First-principles data

formula	system	method	remark	result
interstitial H atom near the interface of Al0.5Ga0.5N strained in-plane to GaN(0001)	Al0.5Ga0.5N on N-face GaN(000-1), interface 2, 5.1 Å deep in the GaN, 1 N neighbours for q = +1, 3 Ga for q = -1	HSE	one site in one model; a metastable level; this method missed its lab check	defect level above the GaN VBM for a change of charge from 0 to -1 with atoms frozen in the initial-state geometry 3.08 eV; relaxation energy after the vertical transition from charge 0 to -1 1.06 eV; defect level above the GaN VBM for a change of charge from -1 to 0 with atoms frozen in the initial-state geometry 1.13 eV; relaxation energy after the vertical transition from charge -1 to 0 0.89 eV; ΔQ (0/-1) 2.2 amu^½ Å
interstitial O near the interface of SiO2 on the polar faces of GaN	0.2 Å into the GaN from interface 1, the Ga face, (0001), of GaN against SiO2, bonded to 2 Ga + 1 N at charge +2, bonded to 3 Ga at charge -2	HSE	one site in one model; a metastable level; this method missed its lab check; includes rebonding	defect level above the GaN VBM for a change of charge from -1 to -2 with atoms frozen in the initial-state geometry 3.37 eV; relaxation energy after the vertical transition from charge -1 to -2 1.28 eV; defect level above the GaN VBM for a change of charge from -2 to -1 with atoms frozen in the initial-state geometry 0.82 eV; relaxation energy after the vertical transition from charge -2 to -1 1.27 eV; ΔQ (-1/-2) 15.3 amu^½ Å